Computed values

Within r²SCAN+rVV10, HfCl4 adsorbed on hydroxylated wurtzite ZnO(10-10), with 3.0 terminal OH, 3.0 bridging OH and 3.0 H2O per nm² (coverage 0.75 per nm², intact) (remark: a bond of the surface opens) is found to have an E_def,surf of 3.01 eV, an adsorbate deformation energy of 2.64 eV, an interaction energy of adsorbate and substrate frozen in their adsorbed geometries of -8.02 eV, an Ec^nl contribution to E_ads of -0.66 eV, a ΔZPE_ads of 0.03 eV and an ω_max of the adsorbate (harmonic) of 335 cm^-1.
Within r²SCAN+rVV10, SiMeCl3 adsorbed on bare NiSi(010), in the setting Pnma, whose b is the shortest axis (molecular adsorption, coverage 0.89 nm⁻²) (remark: the thin slab distorts; the surface is metastable, as it has a lower form; at best metastable, as a reacted form is lower in r2SCAN+rVV10) is found to have an E_def,surf of 0.31 eV, an adsorbate deformation energy of 4.18 eV, an interaction energy of adsorbate and substrate frozen in their adsorbed geometries of -5.87 eV and an Ec^nl contribution to E_ads of -0.57 eV.